Computed values

With r2SCAN with a full core hole, we obtain for an O atom (neighbours Ga at 1.86 Å (which has 4 O), Zn at 1.86 Å (4 O), Ga at 1.90 Å (4 O)) in amorphous InGaZnO4 of low density (5.53 g/cm³) (defect-free, quenched sample 6, 1 eV broadening, energy scale calibrated to ZnO's measured peak) (remark: not checked against measurements; a learned potential made the glass) an oxygen K-edge photoabsorption cross section at peak 1 of 4 of 0.89 Mb, an oxygen K-edge photoabsorption cross section at peak 2 of 4 of 1.27 Mb, an O K-edge XANES peak cross-section (peak 3 of 4) of 0.37 Mb and a σ_abs at the 4th of 4 O K-edge maxima of 0.39 Mb.